Computed values

unpassivated clean Al0.25Ga0.75N(10-10) surface, reaction NH3(g) → NH2* + H* (dissociative adsorption; NH2 goes to the Ga atom and H to the N atom) at two bonded surface atoms (bare Ga and bare N), 1.29 nm² surface cell by r²SCAN+rVV10 (remark: one random arrangement of the alloy) -> TS distance between the N and Ga atoms that become bonded 1.98 angstrom, TS distance between the H and N atoms that become bonded 1.40 angstrom, d(N–H) at the TS (bond cleaved) 1.27 angstrom, lower bound on ν_imag at the transition state 1376 cm^-1
unpassivated clean Al0.5Ga0.5N(10-10) surface, reaction NH3(g) → NH2* + H* (dissociative adsorption; NH2 goes to the Ga atom and H to the N atom) at two bonded surface atoms (bare Ga and bare N), 1.27 nm² surface cell by r²SCAN+rVV10 (remark: one random arrangement of the alloy) -> TS distance between the N and Ga atoms that become bonded 1.97 angstrom, TS distance between the H and N atoms that become bonded 1.40 angstrom, d(N–H) at the TS (bond cleaved) 1.27 angstrom, lower bound on ν_imag at the transition state 1382 cm^-1